Computed values

According to HSE06 + spin-orbit coupling, the interface of Si0.84375Ge0.0625Sn0.09375 with Si1−xGex (x = 0.5) (substrate: Si0.5Ge0.5(001)) has an electron barrier from the first layer into the second of 0.177 eV, a hole barrier from the first layer into the second of -0.073 eV, a calculated first layer's gap of 0.864 eV and a calculated second layer's gap of 0.968 eV. At the r2SCAN with HSE06 band edges level, the TiN/ZnSe (110) metal-semiconductor junction (remark: this method failed a lab check: a barrier's change between two contacts on one III–V crystal; this method failed a lab check: a barrier's change between two nitrides or other such compounds on Si or Ge) shows an electron barrier of 1.12 eV and a hole barrier of 1.17 eV. At the r2SCAN+rVV10 with HSE06 band edges level, orthorhombic PbZrO3 (100) with a marcasite-type NiSb2 (110) overlayer (remark: this method failed a lab check: a barrier's change between two metals on one substrate) shows an electron barrier of 2.10 eV and a hole barrier of 1.43 eV. According to r2SCAN+rVV10 with HSE06 band edges, I4/mcm KN3(001) on P-4m2 InGaAs2(100) [zincblende (110)] has a valence offset (film less substrate) of -2.46 eV and a conduction offset (film less substrate) of 2.51 eV.